Computed values

PBE run on Al2Ga3P5 [I-4m2] finished: mean electron mass = 0.31 m_e